First-principles data

InGaZnO4 in the amorphous state, O atom (bonded to 2 Ga and 1 Zn; 3.00 Å from the defect) at interstitial H (charge -1; as H on metal; nearest metals Ga at 1.7 Å, Zn at 1.7 Å, Zn at 2.8 Å, Ga at 3.1 Å and Zn at 3.2 Å) by r2SCAN (remark: not checked against measurements; a learned potential made the glass; usually not the lowest form at this charge; without the cell's charged background, about 0.2 eV higher per unit of positive charge; with the core hole its sign may differ) → initial-state contribution to the O 1s binding energy shift from the average over O atoms in the defect-free film 0.25 eV, initial-state O 1s core-level binding energy shift relative to the same atom in the defect-free structure -0.34 eV
amorphous phase of In-Ga-Zn-O with 2:1:3 cation stoichiometry, O atom (bonded to 3 In and 2 Zn; 3.70 Å from the defect) at interstitial H (charge -1; as a hydroxyl; nearest metals Zn at 2.5 Å, Zn at 2.6 Å, In at 2.7 Å, In at 2.9 Å and Zn at 2.9 Å) by r2SCAN (remark: not checked against measurements; a learned potential made the glass; it may ionize in a larger cell; metals trap two of the electrons, and in HSE06 such forms are almost never as stable as charge +1; without the cell's charged background, about 0.2 eV higher per unit of positive charge; with the core hole its sign may differ) → initial-state contribution to the O 1s binding energy shift from the average over O atoms in the defect-free film 0.49 eV, initial-state O 1s core-level binding energy shift relative to the same atom in the defect-free structure 0.12 eV
Ga2O3 in the amorphous state, O atom (neighbours Ga at 1.83 Å (which has 4 O), Ga at 1.92 Å (6 O), Ga at 1.97 Å (5 O); 2.5 Å from the defect) at interstitial H (charge -1; as H on metal; nearest metals Ga at 1.6 Å, Ga at 2.0 Å, Ga at 2.7 Å, Ga at 2.8 Å and Ga at 3.2 Å) by r2SCAN (remark: not checked against measurements; a learned potential made the glass; usually not the lowest form at this charge; without the cell's charged background, about 0.2 eV higher per unit of positive charge; with the core hole its sign may differ) → initial-state contribution to the O 1s binding energy shift from the average over O atoms in the defect-free film -0.08 eV, initial-state O 1s core-level binding energy shift relative to the same atom in the defect-free structure -0.38 eV
amorphous phase of In-Ga-Zn-O with 4:1:1 cation stoichiometry, O atom (bonded to 2 In and 1 Ga; to 2 In and 2 Ga without the defect; 2.37 Å from the defect) at interstitial H (charge +1; as a hydroxyl; nearest metals Ga at 2.4 Å, In at 2.7 Å, In at 2.7 Å, Ga at 2.9 Å and Ga at 3.1 Å) by r2SCAN (remark: not checked against measurements; a learned potential made the glass; without the cell's charged background, about 0.2 eV higher per unit of positive charge; with the core hole its sign may differ) → initial-state contribution to the O 1s binding energy shift from the average over O atoms in the defect-free film 0.00 eV, initial-state O 1s core-level binding energy shift relative to the same atom in the defect-free structure 0.07 eV
amorphous phase of In-Ga-Zn-O with 4:2:3 cation stoichiometry, O atom (bonded to 2 In and 2 Zn; 3.38 Å from the defect) at interstitial H (charge -1; as H on metal; nearest metals Zn at 1.6 Å, In at 2.1 Å, In at 2.9 Å, In at 3.0 Å and In at 3.1 Å) by r2SCAN (remark: not checked against measurements; a learned potential made the glass; usually not the lowest form at this charge; without the cell's charged background, about 0.2 eV higher per unit of positive charge; with the core hole its sign may differ) → initial-state contribution to the O 1s binding energy shift from the average over O atoms in the defect-free film 0.57 eV, initial-state O 1s core-level binding energy shift relative to the same atom in the defect-free structure 0.07 eV
amorphous phase of In-Ga-Zn-O with 3:1:2 cation stoichiometry, O atom (bonded to 3 In; 3.59 Å from the defect) at interstitial H (charge -1; as a hydroxyl; nearest metals In at 2.3 Å, In at 2.4 Å, In at 2.4 Å, In at 2.8 Å and In at 2.9 Å) by r2SCAN (remark: not checked against measurements; a learned potential made the glass; it may ionize in a larger cell; metals trap two of the electrons, and in HSE06 such forms are almost never as stable as charge +1; without the cell's charged background, about 0.2 eV higher per unit of positive charge; with the core hole its sign may differ) → initial-state contribution to the O 1s binding energy shift from the average over O atoms in the defect-free film -0.74 eV, initial-state O 1s core-level binding energy shift relative to the same atom in the defect-free structure -0.08 eV
amorphous Ga-Zn oxide (Ga:Zn = 5:1), O atom (bonded to 2 Ga and 1 Zn; 3.74 Å from the defect) at interstitial H (charge +1; as a hydroxyl; nearest metals Ga at 2.3 Å, Ga at 2.4 Å, Zn at 2.4 Å, Ga at 2.7 Å and Ga at 2.8 Å) by r2SCAN (remark: not checked against measurements; a learned potential made the glass; without the cell's charged background, about 0.2 eV higher per unit of positive charge; with the core hole its sign may differ) → initial-state contribution to the O 1s binding energy shift from the average over O atoms in the defect-free film 0.47 eV, initial-state O 1s core-level binding energy shift relative to the same atom in the defect-free structure 0.11 eV
amorphous oxide of In and Ga in the atomic ratio 1:5, O atom (bonded to 1 In and 2 Ga; 2.70 Å from the defect) at an O vacancy holding one H (charge -1; as H on metal; the missing O was bonded to 3 Ga; nearest metals Ga at 1.9 Å, Ga at 2.0 Å, Ga at 2.6 Å, Ga at 3.2 Å and Ga at 3.4 Å) by r2SCAN (remark: not checked against measurements; a learned potential made the glass; metals trap two of the electrons, and in HSE06 such forms are almost never as stable as charge +1; without the cell's charged background, about 0.2 eV higher per unit of positive charge; with the core hole its sign may differ) → initial-state contribution to the O 1s binding energy shift from the average over O atoms in the defect-free film -0.81 eV, initial-state O 1s core-level binding energy shift relative to the same atom in the defect-free structure 0.06 eV
amorphous phase of In-Ga-Zn-O with 3:1:1 cation stoichiometry, O atom (bonded to 2 In, 1 Ga and 1 Zn; 2.87 Å from the defect) at an O vacancy (charge 0; the missing O was bonded to 1 In and 2 Ga; nearest metals Ga at 1.6 Å, In at 1.7 Å, Ga at 2.4 Å, Zn at 2.6 Å and In at 3.4 Å) by r2SCAN (remark: not checked against measurements; a learned potential made the glass; with the core hole its sign may differ) → initial-state contribution to the O 1s binding energy shift from the average over O atoms in the defect-free film 0.38 eV, initial-state O 1s core-level binding energy shift relative to the same atom in the defect-free structure 0.00 eV
amorphous phase of In-Ga-Zn-O with 2:1:1 cation stoichiometry, O atom (bonded to 3 In and 1 Ga; 2.87 Å from the defect) at an O vacancy holding one H (charge +1; as H on metal; the missing O was bonded to 1 In, 1 Ga and 1 Zn; nearest metals Ga at 1.8 Å, In at 2.3 Å, Zn at 2.6 Å, Ga at 3.3 Å and Zn at 3.5 Å) by r2SCAN (remark: not checked against measurements; a learned potential made the glass; without the cell's charged background, about 0.2 eV higher per unit of positive charge; with the core hole its sign may differ) → initial-state contribution to the O 1s binding energy shift from the average over O atoms in the defect-free film 0.54 eV, initial-state O 1s core-level binding energy shift relative to the same atom in the defect-free structure 0.07 eV
amorphous In-Ga oxide (In:Ga = 3:1), O atom (bonded to 1 In and 2 Ga; to 2 In and 1 Ga without the defect; 2.92 Å from the defect) at interstitial H (charge -1; as a hydroxyl; nearest metals Ga at 2.5 Å, In at 2.6 Å, In at 2.9 Å, Ga at 3.0 Å and In at 3.1 Å) by r2SCAN (remark: not checked against measurements; a learned potential made the glass; metals trap two of the electrons, and in HSE06 such forms are almost never as stable as charge +1; without the cell's charged background, about 0.2 eV higher per unit of positive charge; with the core hole its sign may differ) → initial-state contribution to the O 1s binding energy shift from the average over O atoms in the defect-free film -0.27 eV, initial-state O 1s core-level binding energy shift relative to the same atom in the defect-free structure -0.56 eV
amorphous phase of In-Ga-Zn-O with 1:1:4 cation stoichiometry, O atom (bonded to 1 In and 3 Zn; 3.30 Å from the defect) at interstitial H (charge +1; as a hydroxyl; nearest metals Zn at 2.4 Å, Ga at 2.5 Å, Zn at 2.7 Å, Zn at 2.7 Å and Zn at 2.7 Å) by r2SCAN (remark: not checked against measurements; a learned potential made the glass; includes a lasting rearrangement of the glass; without the cell's charged background, about 0.2 eV higher per unit of positive charge; with the core hole its sign may differ) → initial-state contribution to the O 1s binding energy shift from the average over O atoms in the defect-free film 0.01 eV, initial-state O 1s core-level binding energy shift relative to the same atom in the defect-free structure 0.06 eV
amorphous phase of In-Ga-Zn-O with 1:1:2 cation stoichiometry, O atom (bonded to 2 Ga and 1 Zn; 2.84 Å from the defect) at an O vacancy holding one H (charge +1; as H on metal; the missing O was bonded to 2 Ga and 1 Zn; nearest metals Ga at 1.8 Å, Ga at 2.1 Å, Ga at 3.2 Å, Zn at 3.4 Å and Zn at 3.4 Å) by r2SCAN (remark: not checked against measurements; a learned potential made the glass; includes a lasting rearrangement of the glass; without the cell's charged background, about 0.2 eV higher per unit of positive charge; with the core hole its sign may differ) → initial-state contribution to the O 1s binding energy shift from the average over O atoms in the defect-free film -0.31 eV, initial-state O 1s core-level binding energy shift relative to the same atom in the defect-free structure 0.41 eV
amorphous Ga-Zn oxide (Ga:Zn = 2:1), O atom (bonded to 1 Ga and 2 Zn; 3.17 Å from the defect) at an O vacancy holding one H (charge -1; as H on metal; the missing O was bonded to 3 Ga; nearest metals Ga at 1.9 Å, Ga at 1.9 Å, Ga at 2.3 Å, Zn at 3.2 Å and Ga at 3.3 Å) by r2SCAN (remark: not checked against measurements; a learned potential made the glass; metals trap two of the electrons, and in HSE06 such forms are almost never as stable as charge +1; without the cell's charged background, about 0.2 eV higher per unit of positive charge; with the core hole its sign may differ) → initial-state contribution to the O 1s binding energy shift from the average over O atoms in the defect-free film -0.57 eV, initial-state O 1s core-level binding energy shift relative to the same atom in the defect-free structure 0.04 eV